Calculations on the manganese nickel palladium oxide MnNiPdO6 (P312, #149) with LDA (VWN) yield a net magnetization of 0.33 μ_B/atom. With rVV10, we obtain for Sn3Te2I2 (C2/m, #12) (remark: without LO-TO splitting) a highest optical phonon frequency at Γ of 127 cm-1. With PBEsol, we obtain for Ca3Zn5S5Se3 (P3m1) a conduction-band effective mass of 0.18 mₑ. With r2SCAN, we obtain for SrMg2In intermetallic (F-43m, #216) (remark: without LO-TO splitting) a highest optical phonon frequency at Γ of 193 cm-1.